crystal; system; theory; remark; stable charge state at the VBM of GaN [e]; most stable defect charge when the Fermi energy is at the bottom of the GaN conduction band [e]
Si on Ga's site with added H near the interface of Si3N4 on the polar faces of GaN; 3.3 Å from the Si3N4/Ga-face GaN(0001) interface (interface 1), on the GaN side; HSE06 hybrid DFT; "one site in one model; shallow levels aren't counted; the passivant doesn't stay bonded at the defect; its depth differs with its charge"; 2; 0.00
V_O near the SiO2/GaN(1-100) interface; at a depth of 0.7 Å in amorphous SiO2 from interface 1; TASK; "one site in one model; shallow levels aren't counted"; 1; 0.00
O vacancy decorated with 2 H atoms in the interfacial region of Al2O3 on GaN(0001); 4.8 Å inside the a-Al2O3 layer, measured from interface 1 with the Ga-face (0001) of GaN; HISS; "one site in one model; shallow levels aren't counted; the passivant doesn't stay bonded at the defect; a nearby site is lower; a lower state of another sort isn't counted"; 4; 0.00